Compound  Symmetry  System  Functional  Remark  Result
AlZnLa  Imm2, orthorhombic  (001) biaxial strain, ε = -2%  r²SCAN  without LO-TO splitting  highest optical phonon frequency at Γ 277 cm^-1
Ga2In2PSb3  P3m1, trigonal  -  r2SCANh  -  calculated band gap Eg 0.4 eV